First-principles data

compound	symmetry	system	functional	remark	result
tetragonal Ag3 La1 Y2	P4/mmm, #123	-	DFT (PBEsol)	-	density of states within about 0.4 eV of the Fermi level 0.896 states/eV per atom
rhombohedral Ba3 Ni1 O4	R-3c, #167	substitutional Cr on the Ni site, site fraction 1/4	DFT (PBEsol)	doubtful: two programs disagree under PBEsol	substitution energy -1.4 eV
rhombohedral K1 S2 Ti1	R3m, #160	-	DFT (PBEsol)	-	computed band gap 0.0 eV
hexagonal Al1 Au2 Mn1	P6_3/mmc, #194	neutral antisite Au on the Al sublattice, periodic cell with 32 atoms	DFT (r2SCAN)	-	density of states within about 0.4 eV of the Fermi level 0.270 states/eV per atom; spin polarisation near the Fermi level -1.03 %; largest spin moment on one atom 4.421 μB
triclinic Mo3 Re1 S6 Te2	P1, #1	substitutional I on the S site (site 6 of 6), site fraction 1/12	r2SCAN+D3(BJ)	-	density of states within about 0.4 eV of the Fermi level 0.238 states/eV per atom
rocksaline MgMoN2	-	substitutional Sn on the Mo site, site fraction 1/8	r2SCAN+rVV10	-	substitution energy 6.2 eV
Mg4GaSn	P4/mmm	(101) surface, 15.2 Å film	DFT (r2SCAN)	-	surface energy 0.6 J/m²
orthorhombic Al1 Ga1 Sc1	Pnma, #62	(1 0 0) face, 9.9 Å thin film	hybrid DFT (HSE06)	-	computed band gap 0.0 eV
trigonal Ba2 Fe2 O9 Pb1 Sr1	P-3m1, #164	-	TM	-	computed band gap 0.0 eV
tetragonal Ni2 Se2 Tl1	I4/mmm, #139	(1 0 1) face, 3.7 Å thin film	DFT (LDA)	-	work function 4.5 eV
trigonal Ba1 Ga2 Mg1 Zn2	P-3m1, #164	substitutional Al on the Zn site, site fraction 1/18	HSE12s	-	density of states within about 0.4 eV of the Fermi level 0.400 states/eV per atom
Mg3CdZnS3Se2	Cm	-	DFT (LDA)	-	hole mass (harmonic mean over directions) 0.427 m_e